DFT results

At the DFT-LDA level, GaAl4As5 (space group Imm2) (+1% uniaxial strain along [001], other dimensions held) shows a static dielectric constant of 12.2.

According to DFT-LDA, ordered GaTe0.5Se0.5 (space group P63mc) (-1.5% biaxial strain in the (0001) plane) has an energy relative to the unstrained cell of 4.188 meV/atom and a mean in-plane stress, positive in tension of -1.692 GPa.

According to GGA-PBEsol, Nb2TaC3 (space group P-3m1) has a resistivity times mean free path, ρλ (along c) of 7.927 10⁻¹⁶ Ω m².

According to PW91, GeSiN2O (space group P1) (P1 order with 52% unlike pairs) (remark: doubtful: it includes the strain energy of another functional's geometry) has an energy relative to the Cm order of -1.742 meV/atom.

According to PET-OMat-S (machine-learned potential), TaHf6Si7 (space group C2/m) has a volume of 18.9 Å³/atom.

At the GGA-PBE level, HfNb2CN2 (space group I4mm) shows a density of states within about 0.2 eV of the Fermi level of 0.304 states/eV per atom, a Drude plasma energy (mean over directions) of 7.128 eV, a Drude plasma energy (in the basal plane) of 8.639 eV, a Drude plasma energy (along c) of 1.786 eV, a resistivity times mean free path, ρλ (mean over directions) of 8.278 10⁻¹⁶ Ω m² and a resistivity times mean free path, ρλ (in the basal plane) of 5.663 10⁻¹⁶ Ω m².

At the LAK level, Ge3Sn2C3 (space group P3m1) (+3.6% uniaxial strain along [0001]) shows a density of states within about 0.2 eV of the Fermi level of 0.281 states/eV per atom.

At the PBE+D3(BJ) level, Na2Cl3 (space group R-3c) (remark: doubtful: it includes the strain energy of another functional's geometry) shows a formation energy of -1.37 eV/atom.

At the PET-OMat-S (machine-learned potential) level, NaBiSe2 (space group Imma) shows a volume of 27.0 Å³/atom.

At the DFT-LDA level, Al2NP (space group P-6m2) (remark: without LO-TO splitting) shows a highest zone-center phonon frequency of 724 cm-1.

According to GGA-PBEsol, Sc6InN7 (space group R-3m) has a lattice constant a of 3.188 Å, a lattice constant c of 54.35 Å, a density of 5.026 g/cm³ and a mean distance to the nearest neighbour of 2.242 Å.

According to GGA-PBE, PdNi3Ge4 (space group Pm) (+3% uniaxial strain along [010], other dimensions held) has a mean distance to the nearest neighbour of 2.411 Å, a shortest distance from Ni to its first shell of neighbours of 2.348 Å and a longest distance from Ni to its first shell of neighbours of 2.938 Å.

At the RPBE level, PtVCSn (space group P3m1) (at 12 GPa) shows a computed band gap of 0.00 eV.

According to SevenNet-0 (machine-learned potential), YScGa2O6 (space group P-3m1) has a bulk modulus of 167 GPa.

At the rev-vdW-DF2 level, MgOsO3 (space group R-3) shows a density of states within about 0.2 eV of the Fermi level of 0.643 states/eV per atom.

At the GGA-PBE level, Cs2FeCdC6N6 (space group Fm-3m) shows a lattice constant a of 10.81 Å, a density of 3.101 g/cm³ and a mean distance to the nearest neighbour of 1.629 Å.

According to rigid-ion Morse (force field), MgZnO2 (space group P3m1) (-3% biaxial strain in the (10-10) plane, other dimensions held) has an energy relative to the unstrained cell of 24.84 meV/atom and a mean in-plane stress, positive in tension of -15.49 GPa.

According to revPBE, ordered Si0.5Sn0.5 (space group P63/mmc) (remark: doubtful) has a mean Fermi velocity of 9.774 10⁵ m/s.

According to GGA-PBEsol, NbScBa2O6 (space group Pmm2) has a computed smallest direct gap of 1.240 eV.

At the GGA-PBEsol level, TaNb3P4 (space group C2) shows a formation energy of -1.09 eV/atom.

At the GGA-PBE level, MoW6N7 (space group P-6m2) shows a density of states within about 0.4 eV of the Fermi level of 0.512 states/eV per atom.

At the GGA-PBEsol level, Cr2VTa4N7 (space group C2/m) (remark: doubtful) shows a density of 11.91 g/cm³, a mean distance to the nearest neighbour of 2.082 Å, a lattice constant a of 9.549 Å, a lattice constant b of 4.258 Å, a lattice constant c of 6.769 Å and a β of the conventional cell of 98.17 °.

At the TPSS level, TaTiSiGe (space group Pmmm) (-1% biaxial strain in the (001) plane) shows a density of states within about 0.2 eV of the Fermi level of 0.464 states/eV per atom.

According to GGA-PBEsol, GaCuSSe (space group Cc) (at 8 GPa) has a lattice constant a of 7.466 Å, a lattice constant b of 7.466 Å, a lattice constant c of 6.403 Å, a density of 5.561 g/cm³, a mean distance to the nearest neighbour of 2.237 Å and a shortest distance from S to its first shell of neighbours of 2.186 Å.

According to DFT-LDA, β-TaNO (space group P21/c) (remark: doubtful: it includes the strain energy of another functional's geometry) has a formation energy of -2.51 eV/atom.

At the GGA-PBEsol level, GaYN2 (space group R-3m) shows a mean electron effective mass of 0.40 m_e.

According to MACE-MPA-0 (machine-learned potential), InAl3O6 (space group R-3) (R-3 order with 50% unlike pairs) has a transverse speed of sound in a polycrystal of 4.535 km/s and an elastic Debye temperature of 703.9 K.

According to GGA-PBEsol, NbAuP2 (space group R-3m) (on the lattice of AgNbP2) has a density of states within about 0.2 eV of the Fermi level of 0.417 states/eV per atom and a mean Fermi velocity of 3.611 10⁵ m/s.

At the r²SCAN level, TiSi3O8 (space group I-42d) (I212121 order) shows a volume of 18.4 Å³/atom.

At the r²SCAN level, Al3Ga2InN6 (space group Cm) (+0.5% uniaxial strain along [001]) shows a lattice constant a of 16.68 Å, a lattice constant b of 3.188 Å, a lattice constant c of 5.219 Å, a density of 5.019 g/cm³, a mean distance to the nearest neighbour of 1.915 Å and a shortest distance from N to its first shell of neighbours of 1.852 Å.

According to SevenNet-l3i5 (machine-learned potential), NbTa2PAs2 (space group Pm) has a bulk modulus of 137 GPa.

At the GGA-PBEsol level, ordered GaAs0.5Sb0.5 (space group P-4m2) shows a volume of 25.7 Å³/atom.